Compound	Space group	System	Theory	Remark	Result	measured
ScCr4C4 (scandium chromium carbide)	No. 87	ε_[110] = -0.5%, uniaxial	PBEsol	-	volume 9.9 Å³ per atom	-
Mg2ScWO6	R3	R3 order with 25% unlike pairs	WC	doubtful: it includes the strain energy of another functional's geometry	energy relative to the R3 order with 100% unlike pairs -3.497 meV/atom	-
Mn3Ge (manganese germanide)	No. 221	+4.5% [001]/[110] shear strain	r2SCAN	-	net magnetic moment 2.31 μB per atom	unstrained Mn3Ge (D0_22, I4/mmm): saturation moment per atom 0.23 μB (298 K, composition Mn3.4Ge)
Sr2HfSnO6	P4/mmm	-	PBEsol	-	formation energy -2.90 eV per atom	-
IrNi4	I4/mmm	-	SevenNet-l3i5 (machine-learned potential)	-	lowest optical phonon at the zone centre (negative if imaginary) 83.41 cm⁻¹	-
Ba3IrO6	C2/m	-1.2% biaxial strain in the (010) plane	vdW-DF-cx	-	net magnetic moment 0.29 μB per atom	-
ordered Zn4Al0.5Ga0.5	No. 12	-	HISS	-	volume 15.3 Å³ per atom	-
Be4Zn2Se5Te	No. 156	+1% (0001) biaxial strain	HSE06	-	calculated band gap 2.87 eV	-
BaHfSb2O8	No. 12	+0.75% (001) biaxial strain	PBEsol	doubtful	hole mass (harmonic mean over directions) 3.357 m_e	-
GeSSe	No. 46	cell parameters taken from SiSSe	MGGAC	-	mean electron effective mass 0.58 electron masses	-
Mg6Ir2Ag	P-3m1	-	HSE06	-	lowest optical phonon at the zone centre (negative if imaginary) 49.83 cm⁻¹	-
Co-Ir-Al compound Co2Ir3Al4	No. 47	uud spin arrangement	LDA	-	net magnetic moment 0.13 μB per atom	-